## substrate-free Hf0.5Zr0.5O2 film 6 cation layers thick, cut parallel to the (001) plane of the tetragonal P42/nmc crystal, indexed on a 3.6 × 3.6 × 5.2 Å cell, Hf and Zr in alternate planes, with 2 HF taken up on each face per 26 Å² cell
r²SCAN on r²SCAN+rVV10 geometries results
remark: not checked against measurements
relative energy of the parent bulk polymorph, referenced to bulk monoclinic P21/c: 113.7 meV per cation

## free-standing ZrO2 slab (parent phase: polar orthorhombic Pca21, orientation: (101), cation layers: 8), polar axis c, with 2 × (O replaced by 2 F) on each face per 37 Å² cell
r²SCAN+rVV10 results
remark: not checked against measurements
relative energy of the parent bulk polymorph, referenced to bulk monoclinic P21/c: 34.8 meV per cation

## 8-cation-layer unsupported (101) slab of polar Pmn2_1 HfO2, indexed on a 3.4 × 5.1 × 3.8 Å cell, bare, faces named by its polarization as cut
HSE06 on r²SCAN+rVV10 geometries results
remark: not checked against measurements
relative energy of the parent bulk polymorph, referenced to bulk monoclinic P21/c: 135.6 meV per cation